Simulation summary

Calculations on Ca<sub>2</sub>SnGeSe<sub>4</sub> in P2/m, monoclinic with DFT-LDA (remark: without LO-TO splitting) yield a highest-frequency Γ mode without LO–TO splitting of 233 cm-1.
Calculations on Nb<sub>4</sub>SiC<sub>2</sub>P in P-6m2, hexagonal with DFT (PBEsol) yield a mean atomic volume of 13.5 Å3/atom.
With r2SCAN meta-GGA, we obtain for calcium ferrite-type CaAl<sub>2</sub>O<sub>4</sub> a low-frequency dielectric constant of 11.2.
With vdW-DF2, we obtain for VAu<sub>5</sub> in P2/m, monoclinic a net magnetization of 0.00 μB/atom.